Ag$_3$Ba$_2$Ga$_4$Pd [P$\bar{4}$m2]
functional: MS1
calculated E$_{gap}$: 0.00 eV

Cs2PbTe2 [Ibam]
functional: GW (G0W0@r2SCAN)
calculated E$_{gap}$: 2.60 eV